Compound, Space group, Case, Method, Remark, Formation energy E_f [eV]
Si2GeSn, #25, "neutral Ge vacancy (V(Ge)), supercell size: 32 atoms, reference: pure elements", GGA-PBEsol, -, 2.10
SrHfMoO6, #216, "neutral Sr vacancy (V(Sr)), supercell size: 36 atoms, reference: pure elements", GGA-PBE, doubtful, 7.70
Ga2AlInO6, #146, "neutral Al antisite on the In site (Al(In)), supercell size: 40 atoms, reference: pure elements", PET-MAD-S 1.6 (machine-learned potential), -, -3.38
YScAl2N4, #166, "neutral Y antisite on the Al site (Y(Al)), supercell size: 32 atoms, reference: pure elements", MACE-MPA-0 (machine-learned potential), -, 0.49
WS3, Imma, "neutral W vacancy, 32-atom cell, S-rich", GGA-PBE, doubtful: it includes the strain energy of another functional's geometry, 1.22
YScGaN3, P3m1, "neutral N vacancy (next to 3 Ga and 3 Y), under -3% of biaxial strain in the (0001) plane, 24-atom cell, from the pure elements", WC, doubtful: it includes the strain energy of another functional's geometry, 2.88
WPt2, Immm, "neutral W vacancy, 27-atom cell, Pt-rich", r²SCAN+SOC, doubtful: it includes the strain energy of another functional's geometry, 1.37
Zn3Ta2O8, C2/c, "neutral O vacancy (site 4 of 4), 26-atom cell, from the pure elements", MACE-MPA-0 (machine-learned potential), -, 5.50
Ga2Al3As3Sb2, #8, "neutral Sb vacancy (V(Sb)) (next to 4 Al), supercell size: 30 atoms, reference: pure elements", GGA-PBEsol, doubtful, 2.66
Mg2ZnO3, #164, "neutral Mg antisite on the Zn site (Mg(Zn)), +1.2% biaxial strain in the (0001) plane (cubic {111}), 24-atom supercell, referenced to the pure elements", PBE+D3, doubtful: it includes the strain energy of another functional's geometry, -2.80
Cd3SeTe2, #156, "neutral Cd vacancy (V(Cd)) (next to 4 Te), supercell size: 24 atoms, reference: pure elements", BLYP, doubtful: it includes the strain energy of another functional's geometry, 1.92
Si5C2Ge3, #5, "neutral Si vacancy (V(Si)) (site 2 of 3), supercell size: 30 atoms, reference: pure elements", GGA-PBE, -, 1.90
ScTaC2, #166, "neutral Ta antisite on the Sc site (Ta(Sc)), supercell size: 28 atoms, reference: pure elements", PW91, doubtful: it includes the strain energy of another functional's geometry, -0.27
Sr6AlGaN6, #174, "neutral H at an interstitial site (H(i)), supercell size: 28 atoms, reference: pure elements", PW91, doubtful: it includes the strain energy of another functional's geometry, 0.02
BaCaGa4O8, Imm2, "neutral H interstitial, 28-atom cell, from the pure elements", DFT-LDA, doubtful: it includes the strain energy of another functional's geometry, 0.98
V2O5, Pnma, "neutral O vacancy (site 1 of 4), 28-atom cell, O-rich", GGA-PBE, -, 2.11
NbMo3S8, #25, "neutral S vacancy (V(S)) (site 4 of 4), supercell size: 24 atoms, reference: pure elements", GGA-PBE, doubtful: it includes the strain energy of another functional's geometry, 2.85
KLiTe, #129, "neutral Te interstitial (Te(i)), referenced to the elemental phases, 24 atoms per supercell, biaxial ε_∥ = +1.5% in (001)", rSCAN, doubtful: it includes the strain energy of another functional's geometry, 1.78
Na4HgP2, #166, "neutral Na vacancy (V(Na)) (10-fold site), supercell size: 28 atoms, reference: pure elements", GGA-PBEsol, doubtful, 1.73
Heusler LiAg2Sn, #225, "neutral Sn antisite on the Ag site (Sn(Ag)), supercell size: 32 atoms, reference: pure elements", GGA-PBEsol, doubtful, 0.86
HfPtSe4, #164, "neutral Hf vacancy (V(Hf)), supercell size: 24 atoms, reference: pure elements", rev-vdW-DF2, -, 6.32
Pd5Al3, Pbam, "neutral Pd vacancy (next to 5 Al and 7 Pd), 32-atom cell, Al-rich", RPBE, doubtful: it includes the strain energy of another functional's geometry, 0.05
In5AlAs6, #156, "neutral Al interstitial (Al(i)), supercell size: 36 atoms, reference: pure elements", DFT-LDA, -, 2.29
kyanite (Al2SiO5), P-1, "neutral Al-on-Si antisite (site 1 of 2), 32-atom cell, from the pure elements", DFT-LDA, doubtful: it includes the strain energy of another functional's geometry, 2.58
Sb4Se3Te3, #6, "neutral Te antisite on the Se site (Te(Se)) (site 1 of 6), supercell size: 40 atoms, reference: pure elements", r²SCAN+D3(BJ)-ATM, doubtful: it includes the strain energy of another functional's geometry, 0.33
Ge5Si3, #156, "neutral Ge vacancy (V(Ge)) (site 3 of 5), germanium-rich, 32 atoms/cell", GGA-PBE, doubtful: it includes the strain energy of another functional's geometry, 1.83
Ge5Si9, C2, "neutral Ge vacancy (site 2 of 3), 28-atom cell, Si-rich", GGA-PBEsol, doubtful: it includes the strain energy of another functional's geometry, 3.83
Li4AgF5, #12, "neutral Li interstitial (Li(i)), supercell size: 30 atoms, reference: pure elements", r²SCAN, doubtful: it includes the strain energy of another functional's geometry, 0.51
graphite (carbon), #194, "neutral F at an interstitial site (F(i)), supercell size: 36 atoms, reference: pure elements", rev-vdW-DF2, -, 0.55
Au3Ag, #166, "neutral Ag vacancy (V(Ag)), gold-rich, 32 atoms/cell", r²SCAN, -, 0.60
GeSiO4, #14, "neutral Ge antisite on the Si site (Ge(Si)), supercell size: 36 atoms, reference: pure elements", PBE+D3, doubtful: it includes the strain energy of another functional's geometry, 3.50
SnSi4C5, P3m1, "neutral Si vacancy (site 2 of 4), 30-atom cell, from the pure elements", GGA-PBE, -, 7.03